Computed values

When Cu4Zn2Ge2S4Te3Se in P1 is calculated with DFT-PBEsol, the energy of mixing ΔE$_{mix}$ (reference states: Cu$_2$ZnGeS$_2$Te$_2$ and Cu$_2$ZnGeS$_2$Se$_2$, both in space group C2) is 6.230 meV per atom.